hydroxylated m-ZrO2(-111) slab with 4.5 bridge-bonded OH per nm² of surface, surface Zr atom (bonded to 7 O, and to F of the adsorbate; 1.2 Å below the adsorbate-free surface's top heavy atom) beside intact adsorbed hexafluorobutadiene, adsorbed at an areal density of 0.75/nm² by PBEsol ΔSCF on r²SCAN+rVV10 geometries (remark: its lab check passed, but had no case like this; its calibration, in a metal, may not carry over; less sure for a transition metal in a compound) -> binding energy Eb of the zirconium 3d5/2 level with respect to the vacuum level of the surface without adsorbates (calibrated to one measured line) 186.33 eV